amorphous InGaO_x (In/Ga = 1/5), O atom (bonded to 3 Ga; 2.86 Å from the defect) at an O vacancy with one H 3.0 Å away (charge -1; as H on metal; the missing O was bonded to 3 Ga; the metals nearest to the vacant site are Ga at 1.4 Å, Ga at 1.7 Å, Ga at 2.2 Å, Ga at 3.5 Å and Ga at 3.5 Å) | LAK on r²SCAN geometries (remark: such values missed their lab check; a learned potential made the glass; metals trap two of the electrons, and in HSE06 such forms are almost never as stable as charge +1; includes a lasting rearrangement of the glass) | ¹⁷O NMR quadrupolar coupling parameter C_Q 4.58 MHz
amorphous Ga-Zn oxide (Ga:Zn = 1:5), O atom (bonded to 1 Ga and 3 Zn; 3.31 Å from the defect) at an O vacancy (charge +2; the missing O was bonded to 4 Zn; nearest metals Zn at 2.1 Å, Zn at 2.4 Å, Zn at 2.5 Å, Zn at 2.5 Å and Zn at 3.0 Å) | LAK on r²SCAN geometries (remark: such values missed their lab check; a learned potential made the glass; the sign means little, as η is near 1) | ¹⁷O NMR quadrupolar coupling parameter C_Q 2.25 MHz
amorphous InZnO_x (In/Zn = 1/2), O atom (bonded to 1 In and 3 Zn at 1.93 to 2.15 Å), sample 7, generated by quenching, no defect introduced | r2SCAN (remark: such values missed their lab check; a learned potential made the glass) | ¹⁷O NMR quadrupolar coupling parameter C_Q 2.29 MHz | EFG asymmetry parameter η 0.40
amorphous InZnO_x (In/Zn = 1/3), O atom (bonded to 4 Zn at 1.93 to 2.03 Å), sample 6, generated by quenching, no defect introduced | HSE06 on r²SCAN geometries (remark: such values missed their lab check; a learned potential made the glass) | ¹⁷O NMR quadrupolar coupling parameter C_Q -2.01 MHz
amorphous InGaZnO4 (cooled at 3 K/ps), O atom (bonded to 2 In and 2 Zn; 3.15 Å from the defect) at an O vacancy (charge +2; the missing O was bonded to 1 In and 1 Ga; nearest metals In at 2.3 Å, Zn at 2.9 Å, Ga at 3.1 Å, In at 3.2 Å and In at 3.3 Å) | r2SCAN (remark: such values missed their lab check; a learned potential made the glass; includes a lasting rearrangement of the glass) | ¹⁷O NMR quadrupolar coupling parameter C_Q -2.32 MHz | EFG asymmetry parameter η 0.32
amorphous oxide with a metal composition of In:Ga:Zn = 2:1:3, O atom (bonded to 2 In, 1 Ga and 1 Zn; to 2 In and 1 Zn without the defect; 2.85 Å from the defect) at interstitial H (charge +1; as a hydroxyl; nearest metals Zn at 2.4 Å, Zn at 2.5 Å, In at 2.5 Å, Ga at 2.7 Å and In at 2.7 Å) | HSE06 on r²SCAN geometries (remark: such values missed their lab check; a learned potential made the glass; includes a lasting rearrangement of the glass) | ¹⁷O NMR quadrupolar coupling parameter C_Q -2.48 MHz
amorphous InZnO_x (In/Zn = 2/1), O atom (bonded to 1 In and 3 Zn; 3.56 Å from the defect) at interstitial H (charge -1; as H on metal; nearest metals Zn at 1.7 Å, In at 1.9 Å, Zn at 2.8 Å, Zn at 3.0 Å and Zn at 3.4 Å) | HSE06 on r²SCAN geometries (remark: such values missed their lab check; a learned potential made the glass; usually not the lowest form at this charge; includes a lasting rearrangement of the glass) | ¹⁷O NMR quadrupolar coupling parameter C_Q 3.34 MHz
amorphous In-Ga-Zn oxide (In:Ga:Zn = 1:2:1), O atom (bonded to 3 Ga and 1 Zn at 1.91 to 2.08 Å), defect-free, quenched sample 5 | HSE06 on r²SCAN geometries (remark: such values missed their lab check; a learned potential made the glass) | ¹⁷O NMR quadrupolar coupling parameter C_Q -2.18 MHz
amorphous oxide with a metal composition of In:Ga:Zn = 2:1:1, O atom (bonded to 2 In, 1 Ga and 1 Zn; 3.38 Å from the defect) at an O vacancy holding one H (charge -1; as H on metal; the missing O was bonded to 1 In, 1 Ga and 1 Zn; nearest metals Ga at 1.5 Å, In at 1.8 Å, Zn at 2.1 Å, In at 3.6 Å and In at 3.6 Å) | LAK on r²SCAN geometries (remark: such values missed their lab check; a learned potential made the glass; it may ionize in a larger cell; metals trap two of the electrons, and in HSE06 such forms are almost never as stable as charge +1) | ¹⁷O NMR quadrupolar coupling parameter C_Q 1.20 MHz
amorphous Ga2O3, O atom (bonded to 3 Ga; 3.61 Å from the defect) (the higher in coupling of 2 such) at interstitial H (charge -1; as a hydroxyl; nearest metals Ga at 2.3 Å, Ga at 2.5 Å, Ga at 2.7 Å, Ga at 2.8 Å and Ga at 3.0 Å) | LAK on r²SCAN geometries (remark: such values missed their lab check; a learned potential made the glass; metals trap two of the electrons; includes a lasting rearrangement of the glass) | ¹⁷O NMR quadrupolar coupling parameter C_Q 5.32 MHz
amorphous oxide with a metal composition of In:Ga:Zn = 1:3:6, O atom (bonded to 1 Ga and 3 Zn; 3.64 Å from the defect) at interstitial H (charge +1; as a hydroxyl; nearest metals Zn at 2.4 Å, Zn at 2.4 Å, Zn at 2.5 Å, Ga at 2.6 Å and Zn at 2.6 Å) | r2SCAN (remark: such values missed their lab check; a learned potential made the glass) | ¹⁷O NMR quadrupolar coupling parameter C_Q -2.59 MHz | EFG asymmetry parameter η 0.73
amorphous oxide with a metal composition of In:Ga:Zn = 4:1:1, O atom (neighbours In at 2.19 Å (which has 6 O), In at 2.21 Å (4 O), In at 2.23 Å (6 O), In at 2.23 Å (6 O); 2.85 Å from the defect) at interstitial H (charge -1; as H on metal; nearest metals In at 1.8 Å, In at 3.1 Å, In at 3.4 Å, In at 3.5 Å and In at 3.5 Å) | LAK on r²SCAN geometries (remark: such values missed their lab check; a learned potential made the glass; usually not the lowest form at this charge) | ¹⁷O NMR quadrupolar coupling parameter C_Q 1.53 MHz | EFG asymmetry parameter η 0.52